Calculated properties

Compound & Space group & Functional & min. optical phonon freq. at Γ (imag. as negative) [cm^-1] \\
\hline
Mn3FeCo4 & P4/mmm & PBEsol & 114.2 \\